{"formula": "Tl₂Pt₂O₇ pyrochlore", "case": "evaluated at temperature T = 300 K", "xc": "r2SCAN", "third- to second-order force ratio F3/F2 in percent at classical thermal displacements": 12, "four-phonon percentage of the total scattering rate of heat-carrying phonons": 7, "percentage contribution of tunneling to thermal conductivity": 3}
{"formula": "CrW₂Te₂Se₄", "sg": "Pc, No. 7", "case": "evaluated at temperature T = 300 K", "xc": "r2SCAN+rVV10", "third- to second-order force ratio F3/F2 in percent at classical thermal displacements": 14, "four-phonon percentage of the total scattering rate of heat-carrying phonons": 5, "percentage contribution of tunneling to thermal conductivity": 1}
{"formula": "La₃BiS₆", "sg": "R3̄, No. 148", "case": "evaluated at temperature T = 600 K", "xc": "r2SCAN+rVV10", "third- to second-order force ratio F3/F2 in percent at classical thermal displacements": 27, "four-phonon percentage of the total scattering rate of heat-carrying phonons": 10, "percentage contribution of tunneling to thermal conductivity": 21}
{"formula": "AuGaCr4S8", "sg": "F-43m", "case": "at 600 K", "xc": "r2SCAN", "third- to second-order force ratio F3/F2 in percent at classical thermal displacements": 24, "four-phonon percentage of the total scattering rate of heat-carrying phonons": 18, "percentage contribution of tunneling to thermal conductivity": 11}
{"formula": "Li₆ZnO₄", "sg": "P4₂/nmc, No. 137", "case": "evaluated at temperature T = 300 K", "xc": "r2SCAN", "third- to second-order force ratio F3/F2 in percent at classical thermal displacements": 22, "four-phonon percentage of the total scattering rate of heat-carrying phonons": 6, "percentage contribution of tunneling to thermal conductivity": 12}
{"formula": "Cu₂MnSiS₄", "sg": "I4̄2m, No. 121", "case": "evaluated at temperature T = 300 K", "xc": "r2SCAN", "third- to second-order force ratio F3/F2 in percent at classical thermal displacements": 20, "four-phonon percentage of the total scattering rate of heat-carrying phonons": 14, "percentage contribution of tunneling to thermal conductivity": 2}
{"formula": "Ba₂YNbO₆ (barium yttrium niobate)", "sg": "I4/m, No. 87", "case": "evaluated at temperature T = 300 K", "xc": "r2SCAN", "third- to second-order force ratio F3/F2 in percent at classical thermal displacements": 14, "four-phonon percentage of the total scattering rate of heat-carrying phonons": 22, "percentage contribution of tunneling to thermal conductivity": 27}
{"formula": "Hf₂Te", "sg": "C2/m, No. 12", "case": "evaluated at temperature T = 600 K", "xc": "r2SCAN", "third- to second-order force ratio F3/F2 in percent at classical thermal displacements": 22, "four-phonon percentage of the total scattering rate of heat-carrying phonons": 5, "percentage contribution of tunneling to thermal conductivity": 9}
{"formula": "Cu2GaAlTe4", "sg": "I-42m", "case": "at 300 K", "xc": "r2SCAN+rVV10", "third- to second-order force ratio F3/F2 in percent at classical thermal displacements": 20, "four-phonon percentage of the total scattering rate of heat-carrying phonons": 18, "percentage contribution of tunneling to thermal conductivity": 1}
{"formula": "BaZrGe₂O₇", "sg": "C2, No. 5", "case": "evaluated at temperature T = 600 K", "xc": "r2SCAN", "third- to second-order force ratio F3/F2 in percent at classical thermal displacements": 22, "four-phonon percentage of the total scattering rate of heat-carrying phonons": 14, "percentage contribution of tunneling to thermal conductivity": 24}
{"formula": "Ba₂Y₂O₅", "sg": "C2/m, No. 12", "case": "evaluated at temperature T = 300 K", "xc": "r2SCAN", "third- to second-order force ratio F3/F2 in percent at classical thermal displacements": 14, "four-phonon percentage of the total scattering rate of heat-carrying phonons": 6, "percentage contribution of tunneling to thermal conductivity": 7}
{"formula": "RuGa₃", "sg": "P4₂/mnm, No. 136", "case": "evaluated at temperature T = 600 K", "xc": "r2SCAN", "third- to second-order force ratio F3/F2 in percent at classical thermal displacements": 20, "four-phonon percentage of the total scattering rate of heat-carrying phonons": 12, "percentage contribution of tunneling to thermal conductivity": 11}